Computed values

- an O vacancy with added 2 F near the interface of amorphous SiO2 on amorphous InGaZnO4, 0.8 Å into the amorphous InGaZnO4 from interface 1: TASK (remark: one site in one model; shallow levels aren't counted; includes a wider rearrangement of the stack) preferred charge state for a Fermi level at the valence band top of amorphous InGaZnO4 2 e, most stable charge state when EF lies at the CBM of a-InGaZnO4 0.00 e